| Compound | Symmetry | System | Functional | Remark | Result |
|---|---|---|---|---|---|
| bixbyite Sc2O3 | - | W_i migration, path: the lowest for long-range travel, charge +2 | r²SCAN | a rival form or path lies close; the supercell may bias an open shell's anisotropy; not checked against measurements | migration barrier at a hydrostatic volume change of -1.5% 2.711 eV; migration barrier at a hydrostatic volume change of +1.5% 2.772 eV; migration barrier at -2% biaxial strain in the (001) plane in the most favourable orientation 2.447 eV; migration barrier at +2% biaxial strain in the (001) plane in the most favourable orientation 2.518 eV; migration barrier at -1% strain under uniaxial stress along [110] in the most favourable orientation 2.636 eV; migration barrier at +1% strain under uniaxial stress along [110] in the most favourable orientation 2.668 eV |
| B1 ZrN | - | vacancy-assisted diffusion of substitutional Cu on Zr sites, path: the lowest for long-range travel | GGA-PBEsol | a rival form or path lies close; not checked against measurements | migration barrier at a hydrostatic volume change of -1.5% 3.181 eV; migration barrier at a hydrostatic volume change of +1.5% 3.075 eV; migration barrier at +2% biaxial strain in the (001) plane in the most favourable orientation 2.848 eV; migration barrier at -1% strain under uniaxial stress along [100] in the most favourable orientation 3.106 eV; migration barrier at +1% strain under uniaxial stress along [100] in the most favourable orientation 3.074 eV |
| hexagonal GeO2 | - | vacancy-assisted diffusion of substitutional C on O sites, path: the lowest for long-range travel along one line, charge -2 | r²SCAN | a rival form or path lies close; not checked against measurements | migration barrier at a hydrostatic volume change of -1.5% 2.811 eV; migration barrier at a hydrostatic volume change of +1.5% 2.722 eV; migration barrier at -2% biaxial strain in the (001) plane 2.940 eV; migration barrier at +2% biaxial strain in the (001) plane 2.611 eV; migration barrier at -1% strain under uniaxial stress along [100] in the most favourable orientation 2.801 eV; migration barrier at +1% strain under uniaxial stress along [100] in the most favourable orientation 2.694 eV |
| sinoite (Si2N2O) | - | S_i migration, path: the lowest for long-range travel along one line, charge 0 | r²SCAN | a rival form or path lies close; not checked against measurements | migration barrier at a hydrostatic volume change of -1.5% 0.733 eV; migration barrier at a hydrostatic volume change of +1.5% 0.464 eV; migration barrier at -2% biaxial strain in the (001) plane 1.026 eV; migration barrier at +2% biaxial strain in the (001) plane 0.114 eV; migration barrier at -1% strain under uniaxial stress along [100] 0.786 eV; migration barrier at +1% strain under uniaxial stress along [100] 0.423 eV |
| ZnO | - | Au_i migration, path: the lowest for long-range travel, charge +1 | r²SCAN | a rival form or path lies close; not checked against measurements | migration barrier at a hydrostatic volume change of -1.5% 1.035 eV; migration barrier at a hydrostatic volume change of +1.5% 1.040 eV; migration barrier at -2% biaxial strain in the (001) plane 1.150 eV; migration barrier at -1% strain under uniaxial stress along [100] in the most favourable orientation 1.061 eV; migration barrier at +1% strain under uniaxial stress along [100] in the most favourable orientation 1.024 eV |
| AlAs | - | In_i migration, path: the lowest for long-range travel, charge +3 | r²SCAN | a rival form or path lies close; not checked against measurements | migration barrier at a hydrostatic volume change of -1.5% 1.537 eV; migration barrier at a hydrostatic volume change of +1.5% 1.562 eV; migration barrier at -2% biaxial strain in the (001) plane in the most favourable orientation 1.517 eV; migration barrier at +2% biaxial strain in the (001) plane in the most favourable orientation 1.509 eV; migration barrier at -1% strain under uniaxial stress along [110] in the most favourable orientation 1.520 eV; migration barrier at +1% strain under uniaxial stress along [110] in the most favourable orientation 1.523 eV |
| cubic Ta | Im-3m | vacancy-assisted diffusion of substitutional Zn on Ta sites, path: the lowest for long-range travel | GGA-PBEsol | a rival form or path lies close; this method missed its lab check | migration barrier at a hydrostatic volume change of -1.5% 0.837 eV; migration barrier at a hydrostatic volume change of +1.5% 0.822 eV; migration barrier at -2% biaxial strain in the (110) plane in the most favourable orientation 0.777 eV; migration barrier at +2% biaxial strain in the (110) plane in the most favourable orientation 0.728 eV; migration barrier at -1% strain under uniaxial stress along [100] in the most favourable orientation 0.834 eV; migration barrier at +1% strain under uniaxial stress along [100] in the most favourable orientation 0.838 eV |